Simulation summary

1. an O vacancy near the interface of amorphous HfO2 on amorphous In2O3, 3.2 Å into the amorphous HfO2 from interface 1, at a site bonded to 3 Hf: HSE06 (remark: one site in one model; shallow levels aren't counted; the defect moves or rebonds away from this site; a nearby site is lower; a lower state of another sort isn't counted; a lower structure may be missing) stable charge q between the valence and conduction band edges of a-In2O3 2 e